DFT-PBEsol predicts that the band of the Si-O stretch of OH bonded to Si (mixed with the motion of the slab's own bonds; the lower in wavenumber of 2 such; one mode per cell) at the reacting site before the step O-H* + SiHCl3 → O-SiHCl2* + HCl on a-SiO$_{2}$ surface at a coverage of 4.1 OH/nm² (cell area 1.5 nm²) (remark: one small patch, and a learned potential made the glass) has a mean length of the stretching bonds of 1.646 Å.
r2SCAN+rVV10 gives the band of the Ge-B stretch of BH2 bonded to two Ge (mixed with the skeletal bend at Ge bonded to B, Ge and two Si; the lower in wavenumber of 2 such; one mode per cell) at the reacting site after the step BH3(g) + H* → BH2* + H2(g) (at a surface Ge atom next to Ge) on H-covered Si(001)-2×1 (2.4 nm² cell) (remark: the product may have lower forms) a mean length of the stretching bonds of 2.193 Å, a Cartesian force constant between the bond's two atoms (along the bond) of 3.6 eV/Å² and a share of the named motion in the band of 69 %.